{"compound": "thermal ALD of Rh on Rh(111) from Rh(CH2CHCHCH2)Cp, then NH3, then H2", "system": "doses: 10 Pa for 2 s then 100 Pa for 10 s then 100 Pa for 10 s, with 5 s purges", "method": "a mean-field microkinetic model on RPBE//rev-vdW-DF2 (worse than guessing on published processes)", "remark": "this model missed its lab check; the precursor already loosens a ligand as it lands; the model has no sink for the precursor's carbon, so any that stays limits growth; no growth of Rh, with solid C favoured; that may be false, as this functional puts deposition too far uphill; not yet steady; a gap in growth may be false, as a full layer can jam in the model", "net Rh GPC at 100 °C [atoms/nm²]": 0.00}